DFT results

crystal, symmetry, system, theory, theoretical widest gap near the Fermi level [eV], theoretical gap between filled and empty levels [eV]
Sc3AlO6 (scandium aluminum oxide), "C2/m, monoclinic", "scandium-site yttrium (5-fold site), 1 in 12", HISS, 5.984, 5.984